We ran r2SCANh on Ag3PS3 (#146) and found that its computed direct gap E_g^dir is 2.45 eV, its crystal density is 5.12 g cm⁻³ and its E_compound − E_competing phases is 76 meV atom⁻¹.
We ran r2SCAN+U on BaFe2O4 (#46) and found that its formation energy per atom is -2.17 eV/atom.
When Ti8O11 (#1) is calculated with r2SCAN+U, the maximum atomic magnetic moment μ_max is 0.89 Bohr magnetons and the net magnetization is 0.11 T.
When CsTlSn2Se6 (P-31m) is calculated with HSEsol, the computed direct gap E_g^dir is 1.47 eV, the crystal density is 5.11 g cm⁻³ and the E_compound − E_competing phases is 25 meV atom⁻¹.